DFT results

## C1 N7 Nb8 [#164]
PBEsol results
remark: doubtful: it includes the strain energy of another functional's geometry
ΔH_mix relative to NbN (P63/mmc) and NbC (P63/mmc): -14.88 meV atom⁻¹

## Nb2CN [Pnnm]
r2SCAN results
remark: doubtful: it includes the strain energy of another functional's geometry
ΔH_mix relative to NbN (P63/mmc) and NbC (P63/mmc): -9.214 meV atom⁻¹